| formula | space group | case | experiment | method | result |
|---|---|---|---|---|---|
| Ba4O(IO6)(OH) | Amm2 | - | - | an optimally tuned hybrid with spin-orbit coupling | calculated electronic band gap 3.41 eV |
| K2BaSrAs2 | P-6m2 | - | - | DD-RSH-CAM with spin-orbit coupling | calculated smallest vertical gap relative to the band gap E_g, both from DD-RSH-CAM 0.00 eV |
| K2ZnCl2F2 | I4/mmm | - | - | r2SCAN | magnetic moment 0.00 μB per atom |
| LuYRh4B4 | F222 | - | - | r2SCAN | volumetric mass density 8.47 g/cm³; energy relative to competing phases 61 meV per atom; cohesive energy per atom 6.23 eV atom⁻¹; total DOS at the Fermi energy 0.37 per eV per atom |
| LiPbF3 | R-3 | - | - | r2SCAN+rVV10 | K_0 21 GPa |
| Hf3Ta2N4 | R-3m | no spin | - | r2SCAN | K_0 282 GPa |
| VBO4 | I-4 | temperature: 1200 | - | PET-OMAD | mean α_L (300–1200 K) from uMLIP molecular dynamics -10.1 10⁻⁶/K; axial CTE anisotropy α_max − α_min (300–1200 K, universal MLIP MD) 1.2 10⁻⁶/K |
| calcium bromide chloride | P2_1/c | - | - | PBE | magnetic moment 0.00 μB per atom |
| Pb2PtI6 | P-1 | - | - | HSE06 | calculated direct band gap 2.62 eV |
| zirconia | P-3m1 | - | ZrO2 (phase not stated): band gap = 5.8 eV | HSE06+D3 | calculated electronic band gap 5.55 eV |
| Na2Ni3Se4 | Immm | - | - | r2SCAN | formation energy -0.57 eV atom⁻¹ |
| Hg3Al2Cl8 | P-1 | - | - | r2SCAN+D4 | volumetric mass density 4.41 g/cm³; energy relative to competing phases -10 meV per atom |
| Y4RuCd | F-43m | - | - | r2SCAN | magnetic moment 0.00 μB per atom |
| TiMn4Cu2Sn | Amm2 | - | - | r2SCAN+rVV10 | volumetric mass density 7.19 g/cm³; cohesive energy per atom 3.87 eV atom⁻¹; total DOS at the Fermi energy 0.54 per eV per atom |
| iron(II) iodide | C2/m | double counting: following, kelvin: 600 | - | PBEsol+DMFT at 600 K | magnetic-ion share of the DOS at whichever edge of that gap has the smaller share 85 % |
| antimony sulfochloride | Pnma | - | - | r2SCAN+rVV10 | volumetric mass density 4.15 g/cm³; energy relative to competing phases -12 meV per atom; cohesive energy per atom 3.08 eV atom⁻¹ |